## Sc$_{4}$Co$_{3}$Ga (P4/mmm, tetragonal)
r²SCAN results
total magnetic moment per atom: 0.00 Bohr magnetons per atom

## C$_{12}$H$_{8}$FeN$_{2}$ (P2$_{1}$/m, monoclinic)
r2SCAN+rVV10 results
electron DOS mass m$_{de}$: 7.6 m_e
CB effective density of states at room temperature: 5.2e+20 per cm³
energy separation between the two lowest conduction bands: 0.00 eV
effective hole mass: 35 m_e
hole density-of-states effective mass: 21 m_e
effective density of states at the valence band edge at room temperature: 2.4e+21 per cm³

## Ca2Pd4AgAs3 (P-4m2)
r²SCAN results
mass per unit volume: 7.26 g/cm^3

## HgOs$_{2}$F$_{11}$ (C2/m, monoclinic)
r²SCAN results
occupation n_5d per Hg atom: 10
mean energy of the filled mercury 5d states measured from the valence band edge: -4.89 eV
occupation n_5d per Os atom: 5.0
mean energy of the filled osmium 5d states measured from the valence band edge: -5.06 eV
occupation n_2p per F atom: 5.5
mean energy of the filled fluorine 2p states measured from the valence band edge: -4.88 eV